HISS predicts that Ba6La2In4O15 (Cc) has a HISS-predicted energy gap of 4.73 eV and a calculated excess of the smallest direct bandgap over the fundamental bandgap at the HISS level of 0.03 eV.
HISS gives ilmenite-type ZnGeO3 a HISS-predicted energy gap of 5.52 eV and a calculated excess of the smallest direct bandgap over the fundamental bandgap at the HISS level of 0.19 eV.